Calculated properties

When BaZrNbSe5 [P-1] is calculated with r²SCAN, the volume is 28.9 Å³ per atom.